formula  space group  system  method  remark  E_f [eV]
Mg2HgZnTe4  Pm  Mg_i×, 32-atom host supercell, chemical potentials taken from the elemental phases  MS2  doubtful: it includes the strain energy of another functional's geometry  -0.47
Ir2HgO6  P-31m  neutral Ir vacancy, 27-atom cell, from the pure elements  DFT (PBEsol)  doubtful  3.80
Ta3Nb2CN4  P3m1  V_C×, 40-atom host supercell, chemical potentials taken from the elemental phases  SevenNet-l3i5 (machine-learned potential)  -  1.22
MgMnRh2  P4/mmm  Rh_Mg×, 32-atom host supercell, chemical potentials taken from the elemental phases  DFT (PBEsol)  -  2.05
Au8Ge  I4/mmm  Ge_Au× (next to 10 Au and 2 Ge), germanium-rich, 27 atoms/cell  r2SCAN meta-GGA  -  0.58
Rb2TcCl6  Fm-3m  V_Cl×, 36-atom host supercell, chemical potentials taken from the elemental phases  r²SCAN+SOC  -  2.04
Mg2CdZn5O8  R3m  Cd_i×, 48-atom host supercell, chemical potentials taken from the elemental phases  AM05  doubtful: it includes the strain energy of another functional's geometry  3.30
Mg4RhNi  I422  neutral Mg vacancy, 24-atom cell, from the pure elements  HSE06 hybrid DFT  doubtful: it includes the strain energy of another functional's geometry  2.09
SrNi3Si2  P63/mmc  B_i×, 36-atom host supercell, chemical potentials taken from the elemental phases  DFT (PBEsol)  doubtful  1.43
Cd4SnS4Se  Cm  V_S× (site 3 of 4), 30-atom host supercell, chemical potentials taken from the elemental phases  MACE-MPA-0 (machine-learned potential)  -  1.75
KBa2BiO  P4/mmm  neutral K vacancy, 40-atom cell, from the pure elements  PET-OMat-S (machine-learned potential)  -  0.89
Sr3BiS4  I4/mmm  neutral H interstitial, 32-atom cell, from the pure elements  DFT (PBEsol)  doubtful  0.21